Calculated properties

formula & symmetry & case & method & remark & result \\
\hline
Cs2NaCeCl6 & Fm-3m & rubidium incorporated on the cesium sublattice, substitution level 1/8 & r²SCAN0 & - & calculated E_LUMO − E_HOMO 5.987 eV; net spin magnetic moment per cell 4 Bohr magnetons; highest spin moment of any atom 0.984 Bohr magnetons \\
Sc5Ir4In & P4/mmm & - & DFT-PBEsol & - & volume per atom 18 Å^3/atom \\
ordered Ge0.5Si2.5N4 & I-4 & neutral missing silicon atom (site 1 of 2), calculated in a cell of 28 atoms & DD-r²SCANH & - & calculated largest energy gap near the Fermi level 2.552 eV; calculated E_LUMO − E_HOMO 2.394 eV; net spin magnetic moment per cell 4 Bohr magnetons; highest spin moment of any atom 0.580 Bohr magnetons \\
ordered ScAs0.5Sb0.5 & C2/m & - & r²SCAN+SOC & - & density of states within about 0.4 eV of the Fermi energy 0.171 states/eV per atom \\
LaYPd6 & P4/mmm & neutral Y vacancy, 32-atom cell, from the pure elements & DFT-PBEsol & doubtful & ΔE_f 5.8 eV \\
(10-10) Ti3ZnN surface & P63/mmc & 4.9 Å thick & DFT-PBEsol & - & calculated band gap 0.0 eV \\
PtCu3 & Pm-3m & hafnium incorporated on the platinum sublattice, substitution level 1/8 & DFT-r2SCAN & - & unit-cell edge length a 3.703 Å; average distance from the dopant site to its 12 nearest neighbors 2.650 Å; change in cell volume per atom 1.320 % \\
InAl2N3 & Imm2 & neutral H interstitial, 54-atom cell, from the pure elements & DFT-PBEsol & - & ΔE_f 1.6 eV \\
MgScPt & Pnma & - & DFT-PBEsol & - & compression modulus 95 GPa \\
(101) SrRhGa surface & P4/nmm & 7.5 Å thick & MVS & - & density of states within about 0.2 eV of the Fermi energy 0.628 states/eV per atom \\
Hf2Zr2Nb3N7 & C2/m & - & optB88-vdW & doubtful: it includes the strain energy of another functional's geometry & ΔE_f -1.8 eV per atom \\
Ca5ZnO6 & C2/m & - & DFT-HSE06 & - & ΔE_f -2.7 eV per atom \\
(110) ordered Mg0.5Cd0.5Te surface & Pmc21 & 11.9 Å thick & DFT-r2SCAN & - & electron affinity 3.5 eV \\
iron phosphate & P-1 & neutral lithium interstitial defect, calculated in a cell of 36 atoms & DFT-PBEsol & doubtful & net spin magnetic moment per cell 0.114 Bohr magnetons; highest spin moment of any atom 3.771 Bohr magnetons \\
PtZn & Pmmn & - & PET-OMAD-S (machine-learned potential) & - & Voigt–Reuss–Hill shear modulus 44.92 GPa; E_VRH 124.2 GPa; Poisson's ratio (Voigt–Reuss–Hill average) 0.382; longitudinal wave speed c_L in a polycrystal 3.944 km s⁻¹; aggregate shear-wave velocity V_S 1.721 km s⁻¹; elastic-constant Debye temperature T_D 238.6 K \\
ordered Ir2Si0.75Ge0.25 & Pm & - & DFT-HSE06 & - & volume per atom 13 Å^3/atom \\